DFT results

compound; space group; system; method; remark; result
Ca2TiO4; Pnma; Ca_{i}; r²SCAN with HSE06 band edges; further charges may be stable; FWHM at 300 K of the luminescence from hole capture by a centre of charge +1 0.70 eV
hexagonal Ga2S3; P61; Ga on S's site, site 6a at 0.0 0.35 0.87; r²SCAN with HSE06 band edges; further charges may be stable; emission linewidth at 300 K for electron capture by the 0 charge state 0.44 eV
Ca3WO6; P21/c; interstitial Ca; r²SCAN with HSE06 band edges; further charges may be stable; FWHM at 300 K of the luminescence from hole capture by a centre of charge +1 0.65 eV
ZnGeAsP; Cc; Ge_{Zn}; r²SCAN with HSE06 band edges; further charges may be stable; FWHM at 300 K of the luminescence from hole capture by a centre of charge +1 0.22 eV
BeSnP2; I-42d; Sn_{P}; r²SCAN with HSE06 band edges; -; FWHM at 300 K of the luminescence from hole capture by a centre of charge -1 0.25 eV
Ga2TeS2; Cc; F on S's site, site 4a at 0.19 0.09 0.61; r²SCAN+rVV10 with HSE06 band edges; -; FWHM at 300 K of the luminescence from hole capture by a centre of charge -1 0.44 eV
Nb2P4O15; P21; Li_{i}; r²SCAN with HSE06 band edges; -; FWHM at 300 K of the luminescence from hole capture by a centre of charge 0 0.56 eV
AgBiSCl2; Cmcm; F_{S}; r²SCAN with HSE06 band edges; -; FWHM at 300 K of the luminescence from hole capture by a centre of charge 0 0.54 eV
orthorhombic iron diselenide; -; H_{i}; r²SCAN with HSE06 band edges; -; FWHM at 300 K of the luminescence from hole capture by a centre of charge -1 0.19 eV
In(SeO3)(OH); P-1; H_{i}; r²SCAN with HSE06 band edges; -; FWHM at 300 K of the luminescence from hole capture by a centre of charge 0 0.83 eV
TiSi2O6; C2/c; Cl on O's site, site 8f at 0.14 0.24 0.22; r²SCAN with HSE06 band edges; further charges may be stable; FWHM at 300 K of the luminescence from hole capture by a centre of charge 0 0.69 eV
pre-perovskite PbTiO3; I4/m; Nb on Ti's site; r²SCAN with HSE06 band edges; -; FWHM at 300 K of the luminescence from hole capture by a centre of charge 0 0.49 eV
C12H16CaK2N12O16; C2/m; Ba_{K}; r²SCAN+rVV10 with HSE06 band edges; further charges may be stable; FWHM at 300 K of the luminescence from hole capture by a centre of charge 0 1.13 eV
ordered MoSe1.5S0.5; P3m1; F_{S}; r²SCAN+rVV10 with HSE06 band edges; -; emission linewidth at 300 K for electron capture by the +1 charge state 0.27 eV
defect chalcopyrite HgAl2Se4; I-4; Se on Hg's site; r²SCAN with HSE06 band edges; -; emission linewidth at 300 K for electron capture by the +1 charge state 0.37 eV
ordered Sr0.75Ca0.25HfO3; Pm; V_{O}, site 1b, x/a = 0.07, y/b = 0.5, z/c = 0.51; r²SCAN with HSE06 band edges; further charges may be stable; FWHM at 300 K of the luminescence from hole capture by a centre of charge +1 0.61 eV
zinc-blende CdTe; F-43m; Cr on Cd's site; r²SCAN+rVV10 with HSE06 band edges; -; emission linewidth at 300 K for electron capture by the +1 charge state 0.23 eV
petedunnite (CaZnSi2O6); C2/c; Si_{Zn}; r²SCAN with HSE06 band edges; further charges may be stable; FWHM at 300 K of the luminescence from hole capture by a centre of charge 0 0.88 eV
bismuth oxyiodate; Pca21; Sn_{Bi}; r²SCAN+rVV10 with HSE06 band edges; further charges may be stable; FWHM at 300 K of the luminescence from hole capture by a centre of charge -1 0.61 eV
α-ZnP2O6; C2/c; interstitial Zn; r²SCAN with HSE06 band edges; further charges may be stable; FWHM at 300 K of the luminescence from hole capture by a centre of charge +1 0.83 eV
luzonite Ga0.75Al0.25As; P-43m; As_{Al}; HSE06 hybrid DFT; -; emission linewidth at 300 K for electron capture by the +2 charge state 0.23 eV
α-alumina; -; Sn_{Al}; r²SCAN with HSE06 band edges; further charges may be stable; FWHM at 300 K of the luminescence from hole capture by a centre of charge -1 0.81 eV
ordered Mg0.5Cd0.25Zn0.25Se; I-42m; V_{Mg}; r²SCAN+rVV10 with HSE06 band edges; further charges may be stable; emission linewidth at 300 K for electron capture by the -1 charge state 0.39 eV
rhombohedral BiAlO3; R3c; O_{i}; r²SCAN with HSE06 band edges; further charges may be stable; FWHM at 300 K of the luminescence from hole capture by a centre of charge -2 0.67 eV